Calculated properties

Compound, Symmetry, Case, Functional, Average DOS within approximately ±0.4 eV of the Fermi level [states/eV per atom]
Zr3Hf3C2N4, No. 156, "neutral missing Zr atom (VZr) (site 3 of 3), calculated in a cell of 36 atoms", r2SCAN, 0.224